First-principles data

Formula & Case & Theory & Remark & Lowest principal value of the elastic dipole (positive if it expands the crystal) (charge -4, Fermi level at the valence band top) [eV] & Middle principal value of the elastic dipole (positive if it expands the crystal) (charge -4, Fermi level at the valence band top) [eV] & Highest principal value of the elastic dipole (positive if it expands the crystal) (charge -4, Fermi level at the valence band top) [eV] \\
\hline
A-type La2O3 & Mg–vacancy defect pair (Mg_La–Va_La), most stable configuration on the diffusion path & DFT-HSE06 & the pair may not be bound; a rival form or path lies close; not checked against measurements & 1.6 & 5.5 & 6.0 \\